polar dissociation of an isolated Ni(CO)2(OH2) molecule to Ni(CO)(OH2)⁻ and CO⁺ by electron impact / r2SCAN-D4//ωB97X-D3(BJ) (remark: not checked against measurements) / thermodynamic threshold energy at 0 K 15.05 eV
gas-phase electron-impact dissociative ionization e + RhH(PF3)3 → Rh(PF3)3⁺ + H + 2e / B2GP-PLYP-D3(BJ)//ωB97X-D3(BJ) (remark: not checked against measurements) / thermodynamic threshold energy at 0 K 10.56 eV
gas-phase dissociative electron attachment e⁻ + SnMe2Br2 → SnMeBr2⁻ + CH3 / B2GP-PLYP-D3(BJ)//ωB97X-D3(BJ) (remark: not checked against measurements) / thermodynamic threshold energy at 0 K -0.39 eV
gas-phase dissociative ionization e⁻ + BH2(NEt2) → BH2⁺ + NEt2 + 2 e⁻ / PBE0-D3(BJ)//ωB97X-D3(BJ) (remark: not checked against measurements) / thermodynamic threshold energy at 0 K 13.87 eV
gas-phase DEA reaction NH3 + e⁻ → NH2 + H⁻ / ωB97M-V//ωB97X-D3(BJ) (remark: not checked against measurements) / thermodynamic threshold energy at 0 K 3.78 eV
dissociative electron attachment to gas-phase Si(CF3)2 producing Si(CF3)⁻ and CF3 / r2SCAN-D4//ωB97X-D3(BJ) (remark: not checked against measurements) / thermodynamic threshold energy at 0 K 0.68 eV
gas-phase ion-pair formation e⁻ + BCl(OEt) → BCl⁻ + OEt⁺ (rearranged) + e⁻ / B2GP-PLYP-D3(BJ)//ωB97X-D3(BJ) (remark: not checked against measurements) / thermodynamic threshold energy at 0 K 10.61 eV
gas-phase dissociative electron attachment e⁻ + nPrCHO → nPr + HCO⁻, parent molecule: butanal / PBE0-D3(BJ)//ωB97X-D3(BJ) (remark: not checked against measurements) / thermodynamic threshold energy at 0 K 3.25 eV
the gas-phase dissociative electron attachment e⁻ + SiH2(thf) → SiH(thf)⁻ (as loosely held pieces) + H, thf: tetrahydrofuran / PBE0-D3(BJ)//ωB97X-D3(BJ) (remark: not checked against measurements) / thermodynamic threshold energy at 0 K 2.44 eV
the gas-phase dissociative ionization e⁻ + RuBr2(CO)3 → RuBr(CO)3 + Br⁺ + 2 e⁻ / ωB97M-V//ωB97X-D3(BJ) (remark: not checked against measurements) / thermodynamic threshold energy at 0 K 14.02 eV
CF3⁻ formation via Te atom loss upon electron attachment to gas-phase Te(CF3) / r2SCAN-D4//ωB97X-D3(BJ) (remark: not checked against measurements) / thermodynamic threshold energy at 0 K 0.56 eV
gas-phase dissociative electron attachment e⁻ + AlEtCl2 → AlEtCl⁻ + Cl / ωB97M-V//ωB97X-D3(BJ) (remark: not checked against measurements) / thermodynamic threshold energy at 0 K 3.56 eV
gas-phase dissociative ionization e⁻ + MoCpMe(CO) → MoMe(CO)⁺ + Cp + 2 e⁻ / ωB97M-V//ωB97X-D3(BJ) (remark: not checked against measurements; a ground state's spin is unsure) / thermodynamic threshold energy at 0 K 10.68 eV
the gas-phase dissociative electron attachment e⁻ + InBr2I → InBr2⁻ + I / CCSD(T)//ωB97X-D3(BJ) (remark: not checked against measurements) / thermodynamic threshold energy at 0 K -0.80 eV
gas-phase ion-pair process e + CF3SF5 → SF4CF3⁺ + F⁻ + e with the cation as an ion–neutral complex, parent molecule: trifluoromethylsulfur pentafluoride / ωB97M-V//ωB97X-D3(BJ) (remark: not checked against measurements) / thermodynamic threshold energy at 0 K 7.56 eV
gas-phase DEA reaction ScCl2(NCO) + e⁻ → ScCl(NCO) + Cl⁻ / CCSD(T)//ωB97X-D3(BJ) (remark: not checked against measurements) / thermodynamic threshold energy at 0 K 2.00 eV